[r2SCAN meta-GGA] As4 F30 Si1 Y2 [C2/m]: formation energy from the elements = -2.9 eV atom⁻¹
[r2SCAN meta-GGA] Ir3 Ni2 Zn3 [P4/mmm]: formation energy from the elements = -0.2 eV atom⁻¹